Computed values

* AlSb in F-43m, (110) surface, 8.7 Å film: PBE electron affinity (EA) 3.96 eV; vs experiment: electron affinity = 3.6 eV (single crystal, (110) face, 300 K)
* yttrium monoaluminate perovskite (100), 5.3 Å thick: PBEsol electron affinity (EA) 2.52 eV